## Mo(110) (clean surface), reaction MoCl5 → MoCl4* + Cl* at a full inhibitor layer of butanoic acid (bound by nPrCOOH → C4H7O* + O* + ½ H2; 3.9 per nm²), less one molecule per cell,, 1.54 nm² surface unit cell, gas-phase pressure of 10 Pa
transition-state theory on rev-vdW-DF2//r2SCAN+rVV10 results
remark: not checked against measurements; other bonds change too; with estimated vibrations
base-10 logarithm of the reverse rate coefficient in s⁻¹ at 400 °C: 7.8
log10 of the reactive sticking coefficient at 400 °C: 0.0

## bare Ru(0001), reaction Hf(NO3)4 → HfN4O12* (with its ring open) at a full inhibitor layer of acetylacetone (enol) (bound by Hacac → C5H7O2* + ½ H2; 2.5 per nm²), 1.57 nm² cell, gas at 10 Pa
transition-state theory on r2SCAN+rVV10 results
remark: not checked against measurements; from a constrained structure, not a true saddle; the inhibitors move aside, over an unknown barrier; the rate leaves out the wait in a deeper state, so may be far too fast; the top may be a constrained point on the way into the layer; with estimated vibrations
base-10 logarithm of the reverse rate coefficient in s⁻¹ at 250 °C: -20.3
log10 of the reactive sticking coefficient at 250 °C: -3.6

## bare TiN(100), reaction [C4H9O3P]H* + MoOCl4 → [C4H9O3P]MoOCl3* + HCl at a full inhibitor layer of butylphosphonic acid (bound by BuPO3H2 → PC4H10O3* + ½ H2; 5.6 per nm²), less one molecule per cell,, 1.78 nm² cell, gas at 10 Pa
transition-state theory on optB88-vdW//r2SCAN+rVV10 results
remark: not checked against measurements; each molecule is taken to wait as the bound ion; with estimated vibrations
base-10 logarithm of the reverse rate coefficient in s⁻¹ at 400 °C: 3.3
log10 of the reactive sticking coefficient at 400 °C: -5.2

## Cu(111) (clean surface), reaction Hf(NO3)4 → HfN4O12* (with its ring open) at a full inhibitor layer of butanethiol (bound by BuSH → C4H9S* + ½ H2; 6.1 per nm²), less one molecule per cell,, 1.48 nm² surface unit cell, gas-phase pressure of 10 Pa
transition-state theory on r2SCAN+rVV10 results
remark: not checked against measurements; from a constrained structure, not a true saddle; the inhibitors move aside, over an unknown barrier; the top may be a constrained point on the way into the layer; with estimated vibrations
base-10 logarithm of the reverse rate coefficient in s⁻¹ at 250 °C: -5.5
log10 of the reactive sticking coefficient at 250 °C: -12.1

## a-HfO2 with an OH site density of 6.7 sites/nm², reaction MoOF4 → MoOF3* + F*, 1.19 nm² surface unit cell, gas-phase pressure of 10 Pa
transition-state theory on ωB97M-V//r2SCAN+rVV10 results
remark: r2SCAN+rVV10 missed its lab check on sticking probabilities; a higher saddle may lie on the way; one patch of a glass that a learned potential made; other bonds change too
base-10 logarithm of the reverse rate coefficient in s⁻¹ at 250 °C: 5.5

## Cu2O(100) with 5.6 bridging OH per nm² (a model of copper's native oxide), reaction [C2H5O]* + HfCl4 → Cl* + [C2H5O]HfCl3 at a full inhibitor layer of ethanol (bound by EtOH + OH* → C2H5O* + H2O; 5.6 per nm²), less one molecule per cell,, 1.43 nm² cell, gas at 10 Pa
transition-state theory on rev-vdW-DF2//r2SCAN+rVV10 results
remark: not checked against measurements; from a constrained structure, not a true saddle; in the adsorbed product the ligand only bridges to the surface; other bonds change too; with estimated vibrations
base-10 logarithm of the reverse rate coefficient in s⁻¹ at 250 °C: 7.1

## methyl-functionalized amorphous SiO2 (model of SiOCH) with 2.8 Si-CH3/nm² and 1.4 OH/nm², reaction Ru(chd)(CO)3 → Ru(chd)(CO)2* + CO (Ru(chd)(CO)3 = tricarbonyl(1,3-cyclohexadiene)ruthenium) at a full inhibitor layer of (dimethylamino)trimethylsilane (bound by SiMe3(NMe2) + H* → SiC3H9* + C2H7N; 0.7 per nm²), 1.45 nm² surface unit cell, gas-phase pressure of 10 Pa
transition-state theory on ωB97M-V//r2SCAN+rVV10 results
remark: not checked against measurements; a product has no bond to the surface, and might desorb; one patch of a glass that a learned potential made; the slab may have a lower form; with estimated vibrations
base-10 logarithm of the reverse rate coefficient in s⁻¹ at 250 °C: 11.7
Arrhenius activation energy for product desorption into the gas phase at 250 °C: 0.20 eV
log10 of the first-order rate constant for desorption of the gaseous product in s⁻¹ at 250 °C: 12.8

## non-crystalline Si3N4 with 4.3 surface NH2 and 4.3 surface NH per square nanometer, reaction N-H* + AlCl3 → N-AlCl2* + HCl, 1.16 nm² surface unit cell, gas-phase pressure of 10 Pa
transition-state theory on ωB97M-V//r2SCAN+rVV10 results
remark: r2SCAN+rVV10 missed its lab check on sticking probabilities; its edge-sharing tetrahedra may be unusually reactive; one patch of a glass that a learned potential made; the adsorbed by-product has given its proton to another atom; the slab has a lower form
base-10 logarithm of the reverse rate coefficient in s⁻¹ at 250 °C: 9.6

## W(110) (clean surface), reaction Zr(NMe2)4 → C8H23N4Zr* + H* (by C-H scission; Zr(NMe2)4 = tetrakis(dimethylamido)zirconium) at a full inhibitor layer of acetic acid (bound by AcOH → C2H3O2* + ½ H2; 7.4 per nm²), less one molecule per cell,, 1.48 nm² surface unit cell, gas-phase pressure of 10 Pa
transition-state theory on optB88-vdW//r2SCAN+rVV10 results
remark: not checked against measurements; a product has no bond to the surface, and might desorb; an unconfirmed saddle; with estimated vibrations
base-10 logarithm of the reverse rate coefficient in s⁻¹ at 250 °C: 4.5

## amorphous InGaZnO4 with 6.9 OH per nm², reaction O-H* + HfCl4 → O-HfCl3* + HCl, 1.16 nm² cell, gas at 10 Pa
transition-state theory on optB88-vdW//r2SCAN+rVV10 results
remark: r2SCAN+rVV10 missed its lab check on sticking probabilities; one patch of a glass that a learned potential made; the slab has a lower form
base-10 logarithm of the reverse rate coefficient in s⁻¹ at 250 °C: 10.4
log10 of the reactive sticking coefficient at 250 °C: 0.0

## a-Si2N2O with NH2, OH and NH surface densities of 1.7, 3.4 and 3.4 nm⁻², reaction N-H* + PCl3 → N-PCl2* + HCl, 1.18 nm² surface unit cell, gas-phase pressure of 10 Pa
transition-state theory on rev-vdW-DF2//r2SCAN+rVV10 results
remark: this method missed its lab check on sticking probabilities; its edge-sharing tetrahedra may be unusually reactive; one patch of a glass that a learned potential made; the adsorbed by-product has given its proton to another atom; the saddle covers only part of the step; the slab has a lower form
base-10 logarithm of the reverse rate coefficient in s⁻¹ at 250 °C: 0.4

## a-Al2O3 with an OH site density of 7.2 sites/nm², reaction OH* + AcOH → OAc* + H2O (AcOH = acetic acid), 1.11 nm² surface unit cell, gas-phase pressure of 10 Pa
transition-state theory on ωB97M-V//r2SCAN+rVV10 results
remark: r2SCAN+rVV10 missed its lab check on sticking probabilities; one patch of a glass that a learned potential made; the slab has a lower form; with estimated vibrations
base-10 logarithm of the reverse rate coefficient in s⁻¹ at 250 °C: 12.3
log10 of the reactive sticking coefficient at 250 °C: 0.0